Ag$_2$SiS$_3$ (space group P2$_1$/c) | r2SCAN | depth of absorption at 30.4 nm by TDDFT 28.8 nm | depth of absorption at 58.4 nm by TDDFT 14.7 nm | reflectance at 30.4 nm by TDDFT 0.33 % | reflectance at 58.4 nm by TDDFT 6.6 % | depth of absorption at 30.4 nm over that at 58.4 nm 2.0